At the B3LYP-D4/C-PCM level, the aqueous cleavage of the Ge-Ge bond of GeH-Ge at a corner of a ten-atom cage cut from germanium and capped with H, as on a (111) face (a cluster model of germanium) by HF (dissociative reaction path, 1 M etchant, 3 added explicit waters) (remark: this method missed its lab check; ωB97M-V's barriers for Ge and SiGe are far above those from measured etch rates) shows a G(top) − G(bottom) at 25 °C for the two points that set the ωB97M-V barrier of 180.2 kJ/mol.
According to B3LYP-D4/C-PCM, the aqueous cleavage of the Ge-O bond of Ge(SiH3)3-OH (a cluster model of SiGe) by water (3 further explicit waters, in pure water, direct path with no adduct) (remark: this method missed its lab check) has a G(top) − G(bottom) at 25 °C for the two points that set the ωB97M-V barrier of 100.1 kJ/mol.
At the B3LYP-D4/C-PCM level, the aqueous oxidation of the Si-H bond of SiH3-H by peracetic acid with HF (one-step oxidation by 1 molar preassociated etchant with 3 added explicit waters) (remark: this method missed its lab check) shows a G(top) − G(bottom) at 25 °C for the two points that set the ωB97M-V barrier of 120.5 kJ/mol.
At the B3LYP-D4/C-PCM level, the reaction of aqueous OH⁻ and N(CH3)4⁺ with Si(SiH3)F2-H that breaks its Si-H bond (a cluster representing silicon) (1 M pre-complexed etchant, +3 explicit H2O, associative route) (remark: this method missed its lab check; another path, with a much lower barrier, may be taken instead) shows a G(top) − G(bottom) at 25 °C for the two points that set the ωB97M-V barrier of 71.6 kJ/mol.